Computed values

PBE+D3(BJ) run on Pb4C3Ge (Amm2) finished: density of states within about 0.2 eV of the Fermi level = 0.188 states/eV per atom
DFT-LDA run on C₃Si₃Sn₂Zr₂ (R3m) finished: density of states within about 0.2 eV of the Fermi level = 0.390 states/eV per atom